{"formula": "amorphous phase of In-Ga-Zn-O with 10:1:1 cation stoichiometry", "case": "O atom (bonded to 2 In and 1 Ga; 3.00 Å from the defect) at interstitial H (charge -1; as a hydroxyl; nearest metals Ga at 2.4 Å, In at 2.8 Å, In at 3.0 Å, In at 3.1 Å and In at 3.1 Å)", "xc": "LAK on r2SCAN geometries", "remark": "such values missed their lab check; a learned potential made the glass; metals trap two of the electrons, and in HSE06 such forms are almost never as stable as charge +1; includes a lasting rearrangement of the glass", "¹⁷O quadrupolar coupling constant C_Q [MHz]": 3.44}